Computed values

[HSE06] InGaAl3Sb5 in R3m, (11-20) surface, 8.8 Å film: γ_surf = 0.5 J m⁻²
[BEEF-vdW] Mo₃IrPt₂ in P2/m, monoclinic, (100) facet, d_slab = 9.7 Å (remark: doubtful: it includes the strain energy of another functional's geometry): γ_surf = 2.4 J m⁻²
[r2SCAN] MoPd₅ in Cmmm, orthorhombic, (010) facet, d_slab = 5.8 Å: γ_surf = 1.5 J m⁻²
[LDA] Ba₂CaB₂S₆ in C2/m, monoclinic, (100) facet, d_slab = 14.9 Å (remark: doubtful: it includes the strain energy of another functional's geometry): γ_surf = 0.6 J m⁻²